DFT results

- Hf6CN5 [#10], neutral antisite C on the N sublattice (C_{N}) (site 3 of 3), 24-atom cell, μi = μi(pure element): MACE-MPA-0 (machine-learned potential) formation enthalpy 1.23 eV
- Ta3Mg5N8 [#166], neutral O in an interstitial position (O_{i}), 32-atom cell, μi = μi(pure element): MACE-MPA-0 (machine-learned potential) formation enthalpy 1.05 eV
- FeMn4Ge3 [#162], neutral Mn vacancy (V_{Mn}) (8-fold site), 32-atom cell, μi = μi(pure element): HSE06 (remark: doubtful: it includes the strain energy of another functional's geometry) formation enthalpy 0.54 eV
- Zn2Hg2OF6 [#227], neutral Ar in an interstitial position (Ar_{i}), 44-atom cell, μi = μi(pure element): r²SCAN formation enthalpy 3.63 eV
- Sn3TaS6Se2, neutral S vacancy (V_{S}) (site 6 of 6) in a sheet, 36-atom cell, μi = μi(pure element): HSE06 (remark: doubtful: it includes the strain energy of another functional's geometry) formation enthalpy 1.84 eV
- Ni2CsF6 [#141], neutral Cs vacancy (V_{Cs}), 36-atom cell, μi = μi(pure element): BEEF-vdW (remark: doubtful: it includes the strain energy of another functional's geometry) formation enthalpy 5.36 eV
- WNbTiN3 [#174], neutral N vacancy (V_{N}), 36-atom cell, μi = μi(pure element): r2SCAN+SOC (remark: doubtful: it includes the strain energy of another functional's geometry) formation enthalpy 4.49 eV
- Ga9NAs8 [P31m], neutral As interstitial, 36-atom cell, from the pure elements: HSE06 (remark: doubtful: it includes the strain energy of another functional's geometry) formation enthalpy 2.23 eV
- AgPd [#187], neutral N in an interstitial position (N_{i}), supercell of 36 atoms, under palladium-rich conditions: HSE06 (remark: doubtful: it includes the strain energy of another functional's geometry) formation enthalpy 2.28 eV
- InAgSr6 [#12], neutral antisite In on the Sr sublattice (In_{Sr}) (13-fold site), 32-atom cell, μi = μi(pure element): r²SCAN formation enthalpy 0.31 eV
- Zn2CuTi3 [#123], neutral Ti vacancy (V_{Ti}) (next to 4 Cu, 4 Ti and 4 Zn), 24-atom cell, μi = μi(pure element): HSE06 (remark: doubtful: it includes the strain energy of another functional's geometry) formation enthalpy 1.98 eV
- MnCa2SbO6 [#12], neutral Sb vacancy (V_{Sb}), 40-atom cell, μi = μi(pure element): PBEsol (remark: not the ground state) formation enthalpy 3.66 eV
- ordered BaAgAs0.5Sb0.5 [#187], neutral Ba vacancy (V_{Ba}), 24-atom cell, μi = μi(pure element): LDA (remark: doubtful) formation enthalpy 4.05 eV
- Al3Ga4Sb7 [#146], neutral Sb vacancy (V_{Sb}) (next to 3 Al and 1 Ga), 28-atom cell, μi = μi(pure element): r²SCAN formation enthalpy 3.83 eV
- GeSb2Se4 [R3m], neutral Sb vacancy (site 2 of 2), 28-atom cell, from the pure elements: PET-OMAD-S (machine-learned potential) (remark: doubtful: it includes the strain energy of another functional's geometry) formation enthalpy 0.97 eV
- In2K3Br5 [#139], neutral K vacancy (V_{K}) (site 2 of 2), 30-atom cell, μi = μi(pure element): r2SCAN+rVV10 (remark: doubtful: it includes the strain energy of another functional's geometry) formation enthalpy 3.58 eV
- Pt4ScCa2Si3 [#21], neutral O in an interstitial position (O_{i}), 30-atom cell, μi = μi(pure element): HSE06 (remark: doubtful: it includes the strain energy of another functional's geometry) formation enthalpy -2.96 eV
- SnCa3 [#176], neutral Ca vacancy (V_{Ca}), supercell of 24 atoms, under calcium-rich conditions: r²SCAN formation enthalpy 0.50 eV
- Ti6TaSiC4 [P-6m2], neutral Ta vacancy, 48-atom cell, from the pure elements: PET-OMat-S (machine-learned potential) formation enthalpy 2.05 eV
- In3WTi4 [#123], neutral antisite In on the W sublattice (In_{W}), 32-atom cell, μi = μi(pure element): LDA (remark: doubtful: it includes the strain energy of another functional's geometry) formation enthalpy 0.12 eV
- SnZn3Pt4Ca2 [#115], neutral Zn vacancy (V_{Zn}) (8-fold site), 30-atom cell, μi = μi(pure element): rVV10 (remark: doubtful: it includes the strain energy of another functional's geometry) formation enthalpy 0.77 eV
- Nb3Ta2C2N3 [#156], neutral C self-interstitial (C_{i}), 40-atom cell, μi = μi(pure element): optB88-vdW (remark: doubtful: it includes the strain energy of another functional's geometry) formation enthalpy 1.30 eV
- MgAc2O4 [I4/mmm], neutral Ac vacancy, 35-atom cell, from the pure elements: MS2 (remark: doubtful: it includes the strain energy of another functional's geometry) formation enthalpy 11.13 eV
- Ga2AlP2As [Pmm2], neutral O interstitial, 24-atom cell, from the pure elements: MACE-MPA-0 (machine-learned potential) formation enthalpy -1.40 eV
- Ta2V3Mo [R-3m], neutral N interstitial, 24-atom cell, from the pure elements: r2SCAN+D3(BJ) formation enthalpy -0.89 eV
- Sc2MgGe2 [#127], neutral Mg vacancy (V_{Mg}), 30-atom cell, μi = μi(pure element): HSE06 (remark: doubtful: it includes the strain energy of another functional's geometry) formation enthalpy 2.01 eV
- zinc molybdate [#12], neutral Mo vacancy (V_{Mo}) (site 2 of 2), 24-atom cell, μi = μi(pure element): PBEsol formation enthalpy 10.02 eV
- Co6FeMn5 [#65], neutral Co vacancy (V_{Co}) (next to 2 Fe and 6 Mn), 36-atom cell, μi = μi(pure element): PBEsol formation enthalpy 2.00 eV
- MgCd5STe5 [P3m1], neutral Cd-on-Te antisite (site 1 of 5), 36-atom cell, from the pure elements: PBEsol (remark: doubtful) formation enthalpy 3.01 eV
- InZr4N3 [#194], neutral N vacancy (V_{N}) (site 1 of 2), 48-atom cell, μi = μi(pure element): HSE06 (remark: doubtful: it includes the strain energy of another functional's geometry) formation enthalpy 3.52 eV
- GaAl4N5 [Cm], neutral Ga vacancy, 50-atom cell, from the pure elements: r2SCAN+D3(BJ) (remark: doubtful: it includes the strain energy of another functional's geometry) formation enthalpy 7.66 eV
- Y2CS [R-3m], neutral C-on-S antisite, 28-atom cell, from the pure elements: r²SCAN formation enthalpy 6.66 eV